r²SCAN gives Zn2K2Si8O19 (No. 5) (at 300 K) a wavenumber below which modes carry 50% of the heat in a polycrystal with 100 nm grains of 89 cm-1.

r²SCAN predicts that AlGa4Au3La2 (No. 115) has a modulus of rigidity of 32.0 GPa, a Young's modulus of 86.6 GPa and a universal anisotropy index (5G_V/GR + KV/KR − 6) of 0.51.

r²SCAN predicts that AlAuBa (No. 129) has a magnitude of CQ(Au) of 79.6 MHz and a highest zero-field quadrupole resonance frequency of the Au nuclei of 39.8 MHz.

Experimentally, CuY3GeS7 (P63) has a band gap of 2.12 eV (hexagonal, approximate value). GW (G0W0 from r2SCAN) predicts that CuY3GeS7 (No. 173) has a calculated minimum direct band gap of 3.14 eV, a calculated Eg (with SOC) of 3.13 eV and a calculated minimum direct band gap with spin-orbit coupling of 3.13 eV.

r²SCAN predicts that BiP4O12 (No. 15) has a formation energy relative to the convex hull of 58 meV per atom, a cohesive energy Ec of 4.98 eV/atom and a formation energy per atom including spin-orbit coupling of -2.010 eV/atom.

r2SCAN+rVV10 predicts that Sn5Te6 (No. 166) has a color parameter b* of 5.

r2SCAN+rVV10 predicts that Na2PaGeTe4 (P2/m) has a net magnetic moment μ of 0.00 μ_B/atom.

HSE06 with spin–orbit coupling gives hole carriers in Sn5Se7 (No. 12) an absolute Seebeck coefficient S(T = 600 K) at doping level N = 1e+18 cm⁻³ of 2 μV K⁻¹ and an absolute Seebeck coefficient S(T = 600 K) at doping level N = 1e+19 cm⁻³ of 3 μV K⁻¹.

HSE06 with spin–orbit coupling gives InAs0.3125Sb0.6875/In0.4375Al0.5625Sb on AlSb(110) a VBO (InAs0.3125Sb0.6875 − In0.4375Al0.5625Sb) of 0.126 eV and a calculated band gap of InAs0.3125Sb0.6875 of 0.075 eV.

r2SCAN with spin–orbit coupling predicts that TiGeO4 (No. 14) has a zero-doping Seebeck coefficient at 900 K in the second most conductive principal direction of 387 μV K⁻¹ and a S (undoped, third-best conducting axis, 900 K) of 442 μV K⁻¹.

r²SCAN gives an O vacancy defect adjacent to a substitutional Ge impurity at the Ga site in monoclinic Ga2O3 a metastable (2+/1+) double donor level above the valence band of 0.67 eV.

r²SCAN predicts that AuCu6Si2 (No. 12) has an electric field gradient Vzz at Au of -25.4 ×10²¹ V/m², a gold electric field gradient (EFG) asymmetry parameter of 0.66, a magnitude of CQ(Au) of 336 MHz and a highest zero-field quadrupole resonance frequency of the Au nuclei of 179 MHz.

r²SCAN gives OsCa3LiO6 (No. 167) an electric field gradient Vzz at Os of -1.18 ×10²¹ V/m², an osmium electric field gradient (EFG) asymmetry parameter of 0.00, a magnitude of CQ(Os) of 24.4 MHz and a highest zero-field quadrupole resonance frequency of the Os nuclei of 12.2 MHz.

r2SCAN with HSE06 band edges predicts that a substitutional Nb impurity at the Hf site in Hf3Ba2O8 (No. 12) (site 4h at 0 0.26 0.5) has a ZPL position for hole capture by a center of charge 0 of 4.04 eV, a reorganisation energy λ for hole capture by a centre of charge 0 of 1.25 eV, a ⟨ħω⟩ (h⁺ capture, initial q = 0) of 65 meV, a Huang–Rhys factor S (lower bound, hole capture, q = 0) of 19.2, a classical activation barrier to radiationless hole capture at a centre of charge 0 of 1.56 eV and a peak emission energy Eem for hole capture at charge 0 (if radiative) of 2.79 eV.

r²SCAN gives ZrHf2GeO8 (No. 121) a m* (hole polaron) of 7.0 mₑ.

r2SCAN with spin–orbit coupling gives In5Co2Sr (No. 71) a MAE per unit volume of 0.023 MJ/m³ and a MCA energy of 0.013 meV per magnetic atom.